DFT results

MACE-MPA-0 (machine-learned potential) predicts that Rb4HfSe4 (space group I-42m) (+2.25% biaxial strain in the (001) plane) has an atomic volume of 52 Å³ per atom. DFT-PBEsol predicts that Ru5Co3PtNi (space group #99) (cell parameters taken from Fe5Co3PtNi) has a largest local magnetic moment (spin contribution) of 0.957 Bohr magnetons. PBEsol+DMFT gives layered perovskite Sr2RuO4 (space group I4/mmm) (at 15 GPa) a largest long-lived d-shell local moment in the paramagnetic state of 0.630 Bohr magnetons, a highest instantaneous on-site magnetic moment of the d electrons of 1.659 Bohr magnetons and a quasiparticle mass renormalization of 1.668. DFT-PBEsol gives Cu2MnGeS4 (space group #121) a R at 589 nm of 33.72 %, a refractive index at 589 nm of 3.387, an imaginary part of the refractive index at 589 nm of 1.094, a refractive index at 193 nm of 1.968 and an imaginary part of the refractive index at 193 nm of 1.629. DFT (LDA) gives monoclinic Ba2BiTaO6 (-0.75% [001] uniaxial strain) an atomic volume of 15 Å³ per atom. DFT-HSE06 predicts that Nb3AlN2 (space group P63/mmc) has an atomic volume of 13 Å³ per atom. GLLB-SC gives TlGaF6 (space group #148) (+1.5% isotropic strain within the (0001) plane) (remark: doubtful) an orientationally averaged effective hole mass (harmonic average) of 2.324 m_0. DFT-PBEsol gives YCo5 (space group P6/mmm) (+0.75% shear strain between [11-20] and [1-100]) a net magnetic moment μ of 1.1 Bohr magnetons per atom. Measurements on unstrained YCo5 (P6/mmm) find a saturation moment per atom of 1.38 μB. HISS predicts that Cu6SnGe (space group #123) has a calculated bandgap of 0.0 eV. DFT-PBEsol gives Rb2KNb3O9 (space group P3m1) (at 6 GPa) an atomic volume of 13 Å³ per atom. vdW-DF2 gives BaW2O6 (space group P-31m) an atomic volume of 16 Å³ per atom. PBEsol+DMFT gives FeCo9Pt2 (space group #156) (+1% isotropic strain within the (11-20) plane) a largest long-lived d-shell local moment in the paramagnetic state of 2.113 Bohr magnetons and a highest instantaneous on-site magnetic moment of the d electrons of 2.549 Bohr magnetons. rSCAN predicts that CoNiSi2 (space group P21) (+3.6% shear strain between [010] and [001]) has a calculated bandgap of 0.0 eV. MS-PBEl gives Ba3CaRh2O8 (space group #164) (remark: doubtful: it includes the strain energy of another functional's geometry) a formation energy of -1.7 eV per atom. optB88-vdW+SOC predicts that TaW6Co (space group P4/mmm) (on the lattice of TaW6Mo) has an electronic DOS in a window of about ±0.2 eV centered on the Fermi energy of 0.740 states/eV per atom, a largest local magnetic moment (spin contribution) of 1.318 Bohr magnetons and a largest orbital moment magnitude on any atom of 0.155 Bohr magnetons. DFT-r2SCAN predicts that InAl4As4Sb (space group I-4m2) (at 8 GPa) has a change in cell volume of -9.170 %.